* germyl chloride in Cmc2_1: r2SCAN+rVV10 shifted to the HSE06 gap zero-frequency electronic refractive index 1.70, high-frequency dielectric constant ε_∞ 2.89, n at 589 nm 1.73, birefringence in the long-wavelength limit 0.081, double refraction for 589 nm light 0.087, Abbe coefficient 40
* Fr2AmO2F4 in C2/m: r2SCAN shifted to the HSE06 gap zero-frequency electronic refractive index 1.66, high-frequency dielectric constant ε_∞ 2.75, n at 589 nm 1.68, birefringence in the long-wavelength limit 0.217, double refraction for 589 nm light 0.231, Abbe coefficient 47
* RbTc2F11 in Ibam: r2SCAN shifted to the HSE06 gap zero-frequency electronic refractive index 1.58, high-frequency dielectric constant ε_∞ 2.50, n at 589 nm 1.65, birefringence in the long-wavelength limit 0.033, double refraction for 589 nm light 0.107, direct absorption onset at α = 1 μm⁻¹ 2.34 eV
* C16H20Mo6N6O22Zn in P-1: r2SCAN+rVV10 shifted to the HSE06 gap zero-frequency electronic refractive index 2.03, high-frequency dielectric constant ε_∞ 4.11, n at 589 nm 2.11, birefringence in the long-wavelength limit 0.264, double refraction for 589 nm light 0.308, Abbe coefficient 17
* TlSrMnCl5 in C2/c: r2SCAN+U+rVV10 shifted to the HSE06 gap zero-frequency electronic refractive index 1.73, high-frequency dielectric constant ε_∞ 2.99, n at 589 nm 1.76, birefringence in the long-wavelength limit 0.043, double refraction for 589 nm light 0.048, Abbe coefficient 34
* Sr2MnO4 in P21/c: r2SCAN+U shifted to the HSE06 gap zero-frequency electronic refractive index 1.95, high-frequency dielectric constant ε_∞ 3.80, n at 589 nm 2.03, birefringence in the long-wavelength limit 0.084, double refraction for 589 nm light 0.090, direct absorption onset at α = 1 μm⁻¹ 2.50 eV
* Lu5GaS9 in P-1: r2SCAN shifted to the HSE06 gap zero-frequency electronic refractive index 2.36, high-frequency dielectric constant ε_∞ 5.58, n at 589 nm 2.49, birefringence in the long-wavelength limit 0.033, double refraction for 589 nm light 0.039, Abbe coefficient 14
* CePmO2I2 in P4mm: r2SCAN+rVV10 shifted to the HSE06 gap zero-frequency electronic refractive index 1.97, high-frequency dielectric constant ε_∞ 3.90, n at 589 nm 2.01, birefringence in the long-wavelength limit 0.084, double refraction for 589 nm light 0.090, Abbe coefficient 43